Computed values

1. BaAu3Ge (I4mm): optB88-vdW density of states within about 0.2 eV of the Fermi energy 0.423 states/eV per atom
2. BaLaPd2P2 (P-3m1): r²SCAN density of states within about 0.2 eV of the Fermi energy 0.246 states/eV per atom, unscreened plasma energy averaged over polarisation directions 3.516 eV, ħω_p,ab 4.286 eV, c-axis Drude plasma frequency 0.591 eV, (ρλ)_avg over directions 27.15 10⁻¹⁶ Ω m², in-plane ρ0 × λ (⊥ c) 18.28 10⁻¹⁶ Ω m²
3. tetragonal Ta2Au (I4/mcm): PBEsol density of states within about 0.2 eV of the Fermi energy 0.697 states/eV per atom, unscreened plasma energy averaged over polarisation directions 3.341 eV, ħω_p,ab 2.997 eV, c-axis Drude plasma frequency 3.941 eV, (ρλ)_avg over directions 17.16 10⁻¹⁶ Ω m², in-plane ρ0 × λ (⊥ c) 20.73 10⁻¹⁶ Ω m²
4. tetragonal Pd2AuAl3 (P4/mmm): r²SCAN density of states within about 0.2 eV of the Fermi energy 0.247 states/eV per atom, unscreened plasma energy averaged over polarisation directions 7.753 eV, ħω_p,ab 7.943 eV, c-axis Drude plasma frequency 7.357 eV, (ρλ)_avg over directions 9.901 10⁻¹⁶ Ω m², in-plane ρ0 × λ (⊥ c) 9.579 10⁻¹⁶ Ω m²